First-principles data

compound; system; functional; remark; result
pristine InP(110); "Cl atom (bonded to Mo; Cl-Mo 2.28 Å) of intact adsorbed MoO2Cl2, coverage 0.68 × 10¹⁴ cm⁻²"; PBEsol ΔSCF on r2SCAN+rVV10 geometries; "not checked against measurements; less sure, as electrons probably drifted into a level that the hole pulls down"; chemical shift ΔE_b of the chlorine 2p3/2 binding energy relative to chlorine bonded to molybdenum in MoO₂Cl₂ vapour -2.97 eV
bare Ge(100), with buckled dimers (p(2×2)); "Cl atom (in Cl5Si2; bonded to Si; Cl-Si 2.08 Å) of reacted Si2Cl6 (split into Cl5Si2 (on Ge) and Cl (on Ge)), coverage 0.78 per nm²"; HSE06 ΔSCF on r2SCAN+rVV10 geometries; "not checked against measurements; other products may be lower"; chemical shift ΔE_b of the chlorine 2p3/2 binding energy relative to chlorine bonded to silicon in Si₂Cl₆ vapour -1.57 eV
F-terminated m-HfO₂(1̄11) (18.3 F nm⁻²); Cl atom (bonded to Al, and to Hf of the surface) of intact adsorbed AlCl3, coverage 0.76 × 10¹⁴ cm⁻²; HSE06 ΔSCF on r2SCAN+rVV10 geometries; "not checked against measurements; the surface is metastable, as it has a lower form; a bond of the surface opens"; chemical shift ΔE_b of the chlorine 2p3/2 binding energy relative to chlorine bonded to aluminum in AlCl₃ vapour 0.29 eV
clean Ir(111) surface; "Cl atom (in Cl3Mo; bonded to Mo, and to Ir of the surface; one of 2 alike) of the adsorbed product of the step MoCl4* → MoCl3* + Cl* (earlier: MoCl5 dissociates at its bond to Cl), coverage 0.98 × 10¹⁴ cm⁻²"; RPBE ΔSCF on r2SCAN+rVV10 geometries; "not checked against measurements; the product may have lower forms"; Cl 2p3/2 binding energy shift relative to Cl bonded to H in gas-phase HCl (work function of the adsorbate-free surface added) -3.57 eV
bare (111) slab of bixbyite-phase In₂O₃; Cl atom (bonded to 2 In of the surface) of reacted TiCl4 (split into Cl3Ti (on In and O) and Cl (on In)), coverage 0.56 × 10¹⁴ cm⁻²; PBEsol ΔSCF on r2SCAN+rVV10 geometries; "not checked against measurements; other products may be lower"; chemical shift ΔE_b of the chlorine 2p3/2 binding energy relative to chlorine bonded to titanium in TiCl₄ vapour -2.46 eV
adsorbate-free CoSi₂(111) cut to expose an intact Si-Co-Si sandwich layer; "Cl atom (in Cl2Sn; bonded to Sn, and to Si of the surface; one of 2 alike) of reacted SnCl4 (split into Cl2Sn (on Co and Si) and 2 × Cl (on Co and Si)), coverage 0.91 × 10¹⁴ cm⁻²"; r2SCAN ΔSCF on r2SCAN+rVV10 geometries; "not checked against measurements; other products may be lower"; "Cl 2p3/2 binding energy shift relative to Cl bonded to Sn in gas-phase SnCl₄ (work function of the adsorbate-free surface added) -2.36 eV; Cl 2p3/2 BE shift, initial-state part (adsorbate-free surface WF added, reference: Cl bonded to Sn in gas-phase SnCl₄) 0.29 eV; electronic relaxation part of the work-function-corrected chlorine 2p3/2 XPS shift vs. Cl attached to Sn in SnCl₄ vapour (Φ of the adsorbate-free surface added) -2.65 eV"
AlN(101̄0) fully covered with Al-NH₂ and N-H groups (one NH₂ per top Al, one H per top N); "Cl atom (bonded to B; accepting an H bond from N; one of 2 alike) of intact adsorbed BCl3, coverage 1.08 × 10¹⁴ cm⁻²"; PBEsol ΔSCF on r2SCAN+rVV10 geometries; not checked against measurements; chemical shift ΔE_b of the chlorine 2p3/2 binding energy relative to chlorine bonded to boron in BCl₃ vapour -3.48 eV
clean Pd(111) surface; "Cl atom (in Cl2Si; bonded to Si; one of 2 alike) of reacted SiH2Cl2 (split into Cl2Si (on Pd) and 2 × H (on Pd)), coverage 0.95 × 10¹⁴ cm⁻²"; PBEsol ΔSCF on r2SCAN+rVV10 geometries; "not checked against measurements; other products may be lower"; Cl 2p3/2 binding energy shift relative to Cl bonded to Si in gas-phase SiH₂Cl₂ (work function of the adsorbate-free surface added) -2.45 eV
bare Al(111); Cl atom (bonded to Mo) of intact adsorbed MoCl5, coverage 0.91 per nm²; r2SCAN ΔSCF on r2SCAN+rVV10 geometries; "not checked against measurements; may be in another magnetic state; a charge-transfer final state, so the main line may lie higher"; "Cl 2p3/2 binding energy shift relative to Cl bonded to H in gas-phase HCl (work function of the adsorbate-free surface added) -7.25 eV; electronic relaxation part of the work-function-corrected chlorine 2p3/2 XPS shift vs. Cl attached to H in HCl vapour (Φ of the adsorbate-free surface added) -5.56 eV"
clean Rh(111) surface; "Cl atom (bonded to Si, and to Rh of the surface; one of 3 alike) of intact adsorbed SiHCl3, coverage 1.01 × 10¹⁴ cm⁻²"; r2SCAN ΔSCF on r2SCAN+rVV10 geometries; "not checked against measurements; at best metastable, as a reacted form is lower"; "Cl 2p3/2 binding energy shift relative to Cl bonded to Si in gas-phase SiHCl₃ (work function of the adsorbate-free surface added) -0.97 eV; Cl 2p3/2 BE shift, initial-state part (adsorbate-free surface WF added, reference: Cl bonded to Si in gas-phase SiHCl₃) 1.47 eV; electronic relaxation part of the work-function-corrected chlorine 2p3/2 XPS shift vs. Cl attached to Si in SiHCl₃ vapour (Φ of the adsorbate-free surface added) -2.44 eV"
clean Cu(100) surface; "Cl atom (in Cl4W; bonded to W, and to Cu of the surface; one of 4 alike) of the adsorbed product of the step WCl5 → WCl4* + Cl*, coverage 0.99 × 10¹⁴ cm⁻²"; PBEsol ΔSCF on r2SCAN+rVV10 geometries; "not checked against measurements; may be in another magnetic state; the product may have lower forms"; Cl 2p3/2 binding energy shift relative to Cl bonded to H in gas-phase HCl (work function of the adsorbate-free surface added) -4.13 eV
pristine Cu₂O(111); "Cl atom (in CH3AlCl; bonded to Al, and to Cu of the surface) of reacted AlMe2Cl (split into CH3AlCl (on Cu and O) and CH3O (with O from the slab, with no bond to the surface)), coverage 0.81 × 10¹⁴ cm⁻²"; r2SCAN ΔSCF on r2SCAN+rVV10 geometries; "not checked against measurements; another termination may be more stable; the surface is metastable, as it has a lower form; other products may be lower"; "Cl 2p3/2 core-level shift vs. gas-phase dimethylaluminum chloride (Cl bonded to Al) -0.51 eV; initial-state part of the Cl 2p3/2 shift (relative to Cl bonded to Al in gaseous AlMe2Cl) 1.65 eV; final-state (screening) part of the Cl 2p3/2 shift (relative to Cl bonded to Al in gaseous AlMe2Cl) -2.16 eV"
bare rutile TiO2(110); "Cl atom (in Cl3Si; bonded to Si; Cl-Si 2.05 Å; one of 2 alike) of the adsorbed product of the step Si2Cl6 → SiCl3* + SiCl3* (SiCl3 = trichlorosilyl), coverage 0.87 per nm²"; PBEsol ΔSCF on r2SCAN+rVV10 geometries; "not checked against measurements; the product may have lower forms"; chemical shift ΔE_b of the chlorine 2p3/2 binding energy relative to chlorine bonded to silicon in Si₂Cl₆ vapour -2.06 eV
clean Ta(110) surface; "Cl atom (in Cl4Ta; bonded to Ta, and to 2 Ta of the surface; one of 2 alike) of the adsorbed product of the step TaCl5 → TaCl4* + Cl*, coverage 0.81 × 10¹⁴ cm⁻²"; PBEsol ΔSCF on r2SCAN+rVV10 geometries; "not checked against measurements; the product may have lower forms"; ΔE_B(Cl 2p3/2) + Φ(adsorbate-free surface), relative to the average over 5 Cl bonded to Ta in gaseous TaCl₅ -1.35 eV
amorphous Ta₂O₅ with a surface OH density of 4.7 nm⁻²; "Cl atom (in Cl3Ta; bonded to Ta; accepting an H bond from O; one of 3 alike) of the adsorbed product of the step O-H* + O-TaCl4* → (O)2TaCl3* + HCl (earlier: TaCl5 binds at O-H and loses Cl as HCl), coverage 0.79 × 10¹⁴ cm⁻²"; HSE06 ΔSCF on r2SCAN+rVV10 geometries; "not checked against measurements; one small patch, and a learned potential made the glass; the surface is metastable, as it has a lower form; the product may have lower forms"; Cl 2p3/2 core-electron binding-energy shift relative to molecular TaCl₅ in the gas phase, Cl bound to Ta, mean over 5 atoms -3.40 eV
hydroxyl-terminated α-Al₂O₃(0001) at a bridging OH coverage of 15.3 nm⁻²; "Cl atom (in Cl2OV; bonded to V; accepting an H bond from O; Cl-V 2.24 Å) of the adsorbed product of the step O-H* + VOCl3 → O-VOCl2* + HCl, coverage 0.73 × 10¹⁴ cm⁻²"; r2SCAN ΔSCF on r2SCAN+rVV10 geometries; "not checked against measurements; the product may have lower forms"; "chemical shift ΔE_b of the chlorine 2p3/2 binding energy relative to chlorine bonded to vanadium in VOCl₃ vapour -3.63 eV; initial-state contribution to the Cl 2p3/2 core-level shift relative to Cl bonded to V in gas-phase VOCl₃ -2.66 eV; final-state contribution to the Cl 2p3/2 core-level shift relative to Cl bonded to V in gas-phase VOCl₃ -0.97 eV"